[HSE06 (relaxed in HSE06)] F on O's site in amorphous In-Zn oxide (In:Zn = 2:1), at an O site originally bonded to In at 2.11 Å, In at 2.14 Å, In at 2.16 Å, Zn at 2.39 Å, Fermi level at the conduction band minimum, against ½F2 and ½O2 (remark: a learned potential made the glass; not checked against measurements; one site in one model): ΔEf (charge +1) = -2.04 eV